Simulation summary

Calculations on thermal ALD of Rh on Rh(100) using Rh(hfac)(CO)$_2$ followed by H$_2$ (doses: 10 Pa for 2 s then 100 Pa for 10 s, with 5 s purges, hfac: hexafluoroacetylacetonate) with a mean-field microkinetic model on RPBE//rev-vdW-DF2 (worse than guessing on published processes) (remark: this model missed its lab check; the model has no sink for the precursor's carbon, so any that stays limits growth; no growth of Rh, with solid C favoured; that may be false, as this functional puts deposition too far uphill) yield a net Rh deposition per ALD cycle at 200 °C of 0.031 atoms/nm², a net Rh deposition per ALD cycle at 300 °C of 0.040 atoms/nm² and a net Rh deposition per ALD cycle at 400 °C of 0.039 atoms/nm².